With RPBE//rev-vdW-DF2, we obtain for Al(N(CH3)2)(iPr-amd) adsorbed on Al/Cu-terminated θ-CuAl2(101) (iPr-amd: N,N'-diisopropylacetamidinate) (remark: the same calculation in rev-vdW-DF2 missed its lab check) a formation energy referenced to solid Al and gas-phase CH4, NH3 and H2 of 9.25 eV.

With r²SCAN with half a core hole, we obtain for an O atom (neighbours Ga at 1.93 Å (which has 4 O), Zn at 1.97 Å (4 O), Ga at 2.00 Å (4 O), In at 2.21 Å (5 O); 2.47 Å from the defect) at an O vacancy (charge +2; the missing O was bonded to 2 In, 1 Ga and 1 Zn; nearest metals Ga at 2.0 Å, In at 2.1 Å, Zn at 2.2 Å, In at 2.2 Å and In at 3.4 Å) in amorphous multicomponent oxide with In, Ga and Zn cations in a mole ratio of 3:2:1 (1 eV broadening, energies calibrated against the measured ZnO peak) (remark: such values missed their lab check; a learned potential made the glass) an O K-edge absorption threshold (taken at a cross-section of 0.25 Mb) of 532.88 eV, a centre of gravity of the oxygen K-edge X-ray absorption spectrum over 528–548 eV of 538.78 eV and an O K-edge NEXAFS peak energy (sole peak) of 536.3 eV.

With r²SCAN + one-dimensional multiphonon theory with HSE06 coupling, we obtain for Sc on the Sn site in rutile SnO2 (total magnetization (μB): 1 for q = 0, 0 for q = -1) (remark: depends on the cell's size; near or past the s-wave limit, so it only shows fast capture; such values missed their lab check badly, and real capture can be far faster) a hole capture cross-section σp at 300 K via direct multiphonon emission, defect charge q = -1 before capture of 4.4e-14 cm².

Calculations on Al–N bond scission in Al(NH2)2(NH3)-NHAl(NH2)2(NH3), a molecular model of AlN, via acidic hydrolysis with H3O⁺ in water (3 more waters included explicitly, 1 mol dm⁻³ etchant, proceeds by hydrolysis) with LC-ωPBE-D3(BJ)/SMD//B3LYP-D4 (remark: this method missed its lab check; the change with temperature is unreliable; the metal has fewer neighbors than in many solids, so may react far more easily than its film; the metal may hold too few waters; ωB97M-V's barriers on metals are below measured ones; forms with a further bridge, which can be much lower, were left out) yield a log10 of the Eyring rate constant per bond (s⁻¹) at 80 °C and 1 M etchant of 4.4 and a log10 of the Eyring rate constant per bond (s⁻¹) at 160 °C and 1 M etchant of 6.0.

Calculations on one Ne atom in amorphous GeS2 (at one cell's bottleneck, centred 2.5 Å from the nearest atom of the undisturbed glass, closest contact Ne to S 2.80 Å, at the transition state) with r²SCAN+rVV10 (remark: a learned potential made the glass; the top is approximate, as no saddle converged) yield a highest harmonic vibrational wavenumber of the guest in the rigid glass of 200 cm^-1 and a guest harm. vib. freq. (2nd highest, glass fixed) of 150 cm^-1.

Calculations on Ge diffusing by the vacancy mechanism in RuSi in Pm-3m (Ru-site substitutional–vacancy pair, vacancy also on the Ru site) with r2SCAN (remark: this method missed its lab check; may not be converged with the cell's size; an upper bound) yield an extrinsic diffusion activation energy (fixed vacancy concentration) of 2.67 eV.

Calculations on a pair made of Al on the Zr site and Ga on the Hf site in ordered Hf0.5Zr0.5O2 in Pc (polar orthorhombic phase, Hf and Zr in alternate (001) planes, charge -1, spin 1/2, about C1 symmetry, nucleus: O with 1 Zr at 2.02 Å and 2 Hf at 2.02 to 2.11 Å, 2.82 Å from the atom with the most spin) with r²SCAN on HSE06 geometries (remark: this charge is never the stable one; in a test radical the isotropic part was over 25% off the all-electron value) yield a ¹⁷O A_iso of -3.75 MHz and an A_dip(¹⁷O) (A∥ = A_iso + 2A_dip) of -3.38 MHz.

Calculations on interstitial O in amorphous In-Zn oxide (In:Zn = 5:1) (at a site where it rests at charge 0 as a peroxide ion, with O bonded to In at 2.19 Å, In at 2.20 Å, In at 2.64 Å, and O bonded to In at 2.13 Å, In at 2.29 Å, Fermi level at the conduction band minimum, against ½O2) with HSE06 (relaxed in HSE06) (remark: a learned potential made the glass; not checked against measurements, and a related check on crystals missed; one site in one model) yield a formation energy in charge state -2 of -0.43 eV.

With PBEsol ΔSCF on HSE06 geometries, we obtain for an O atom (bonded to 2 Hf at 1.95 to 1.97 Å with an angle of 112°; 4.5 Å from the defect's centre; 0.3 Å into the monoclinic HfO2 from the interface) at interstitial H (charge -1; 4.1 Å into the amorphous SiO2 from the interface) in a stack of m-HfO2(001) on a-SiO2 (remark: atoms' shifts narrowly missed their lab check; one small model of the interface) an O 1s binding energy shift with respect to the average peak position within the monoclinic HfO2 without the defect of -1.34 eV, an initial-state component of the O 1s CLS vs. the mean line in the interior of pristine m-HfO2 of -1.36 eV and a total minus initial-state O 1s binding-energy shift, both referenced to the average inside monoclinic HfO2 without the defect of 0.02 eV.

With LAK on r²SCAN geometries, we obtain for Nb-doped cubic SrTiO3 (Pm-3m) with 6.25% of the Ti sites substituted (1.0×10²¹ cm⁻³) (regularly spaced neutral dopants, constrained to the pristine r2SCAN cell, no SO coupling) (remark: not checked against measurements; forms that distort the whole host were lower) a band velocity at the Fermi surface normalized to the undoped band's (corrected for the dopant array's band folding) of 1.03, a Bloch character of the unfolded band at the Fermi energy of 96 %, a Nb-projected weight of the band at EF of 5.3 % and a band weight on replaced host atom (undoped, at FS) of 6.1 %.

With ωB97M-V/SMD//B3LYP-D4 with 12 explicit outer waters, we obtain for the aqueous [Hf(C2H4NO2)(C2H5NO2)(OH)(H2O)3]²⁺ ion (pentagonal bipyramidal, singlet, ligand bound by 1 amine N and 2 carboxyl O, protonated at amine N; ligand, in any protonation state: glycinate) a total IAO charge of the explicit outer hydration shell of 0.45 e.

With harmonic transition-state theory on optB88-vdW//rev-vdW-DF2, we obtain for H loss from cyclo[C(CH2CH3)CH(O)CHCHCH]* to the surface, giving cyclo[C(CHCH3)CH(O)CHCHCH]* + H*, on Rh(100) (remark: the same calculation in rev-vdW-DF2 missed its lab check on barriers) a decadic logarithm of the forward rate coefficient in s⁻¹ at 200 °C of 8.6, a decadic logarithm of the forward rate coefficient in s⁻¹ at 300 °C of 9.3, a decadic logarithm of the forward rate coefficient in s⁻¹ at 400 °C of 9.9 and a log₁₀(k_−1/s⁻¹), reverse step, per site with θ = 1 for each reacting adsorbate, T = 300 °C of 7.1.